| Compound | Symmetry | Functional | Result |
|---|---|---|---|
| tetragonal TaRu$_{3}$Ga$_{2}$ | P4/mmm, #123 | PET-MAD-S 1.6 (machine-learned potential) | G$_{H}$ 100.3 GPa; Young's modulus E in the Hill approximation 256.3 GPa; elastic constant C$_{11}$ 359.9 GPa; elastic constant C$_{12}$ 126.2 GPa; elastic constant C$_{13}$ 100.3 GPa; elastic constant C$_{33}$ 355.8 GPa |
| tetragonal MoRu$_{3}$Si$_{2}$ | P4/mmm, #123 | LDA | volume per atom 12.8 Å³/atom |
| ZrIr2Zn | P4/mmm | r²SCAN+SOC | density of states N(E) averaged over approximately E$_{F}$ ± 0.2 eV 0.216 states/eV per atom; Fermi velocity averaged over the Fermi surface 5.462 10⁵ m/s |
| tetragonal Ta$_{3}$Ru | P4/mmm, #123 | HSE06 | E$_{form}$ -0.40 eV per atom |